With WC, we obtain for Na4MoWO8 [F-43m, No. 216] an energy of mixing ΔE_mix (reference states: Na2MoO4 and Na2WO4, both in space group Fd-3m) of -0.070 meV per atom.